Calculated properties

With r2SCAN with HSE06 band edges, we obtain for a crystalline Ir<sub>3</sub>Al/a-HfSiO<sub>4</sub> gate stack, with 7 O/nm² at the interface (remark: a learned potential made the glass; doubtful) a p-type SBH of 3.525 eV. With r2SCAN with HSE06 band edges, we obtain for Ti3W on amorphous SiO2 (remark: a learned potential made the glass; doubtful) a p-type SBH of 5.496 eV. Calculations on a crystalline CuV/a-Al<sub>2</sub>O<sub>3</sub> gate stack, with 7 O/nm² at the interface with r2SCAN with HSE06 band edges (remark: a learned potential made the glass; doubtful) yield a p-type SBH of 4.068 eV. Calculations on crystalline Ir3Pt on amorphous HfO2 with 4.5 O/nm² between them with r2SCAN with HSE06 band edges (remark: a learned potential made the glass; doubtful) yield a p-type SBH of 2.144 eV. With r2SCAN with hybrid band edges, we obtain for amorphous Hf0.7B0.3O1.59N0.18 on 4H-SiC (remark: a learned potential made the glass) a valence band discontinuity ΔE<sub>v</sub> (positive if higher in 4H-SiC) of 1.70 eV. Calculations on a Tl<sub>3</sub>Ta/a-SiO<sub>2</sub> gate stack with r2SCAN with HSE06 band edges (remark: a learned potential made the glass; doubtful) yield a p-type SBH of 5.30 eV. Calculations on amorphous Zr0.7Nb0.3O2.15 on GaN with r2SCAN with hybrid band edges (remark: a learned potential made the glass) yield a valence band discontinuity ΔE<sub>v</sub> (positive if higher in GaN) of 1.055 eV. Calculations on a crystalline Pt<sub>3</sub>Mo/a-ZrO<sub>2</sub> gate stack, with 4.5 O/nm² at the interface with r2SCAN with HSE06 band edges (remark: a learned potential made the glass; doubtful) yield a p-type SBH of 2.675 eV. Calculations on the 4H-SiC/a-Al<sub>0.5</sub>Y<sub>0.5</sub>O<sub>1.09</sub>N<sub>0.27</sub> interface with r2SCAN with hybrid band edges (remark: a learned potential made the glass) yield a valence band discontinuity ΔE<sub>v</sub> (positive if higher in 4H-SiC) of 1.253 eV. Calculations on crystalline Mo3TaC4 on amorphous HfO2 with 4.5 O/nm² between them with r2SCAN with HSE06 band edges (remark: a learned potential made the glass; doubtful) yield a p-type SBH of 3.793 eV. With r2SCAN with HSE06 band edges, we obtain for a crystalline Zr<sub>3</sub>YC<sub>4</sub>/a-HfO<sub>2</sub> gate stack, with 2 O/nm² at the interface (remark: a learned potential made the glass; doubtful) a p-type SBH of 4.456 eV. Calculations on a MoRu/a-SiO<sub>2</sub> gate stack with r2SCAN with HSE06 band edges (remark: a learned potential made the glass; doubtful) yield a p-type SBH of 5.132 eV. Calculations on a crystalline Ir<sub>3</sub>Au/a-ZrO<sub>2</sub> gate stack with r2SCAN with HSE06 band edges (remark: a learned potential made the glass; doubtful) yield a p-type SBH of 2.824 eV. Calculations on a largely disordered PbTa/a-ZrO<sub>2</sub> gate stack, with 4.5 O/nm² at the interface with r2SCAN with HSE06 band edges (remark: a learned potential made the glass; doubtful) yield a p-type SBH of 3.801 eV. With r2SCAN with HSE06 band edges, we obtain for a largely disordered LuW/a-Al<sub>2</sub>O<sub>3</sub> gate stack, with 7 O/nm² at the interface (remark: a learned potential made the glass; doubtful) a p-type SBH of 5.081 eV. With r2SCAN with hybrid band edges, we obtain for the GaN/a-BDyO<sub>3</sub> interface (remark: a learned potential made the glass; 4f levels left out) a valence band discontinuity ΔE<sub>v</sub> (positive if higher in GaN) of 1.466 eV.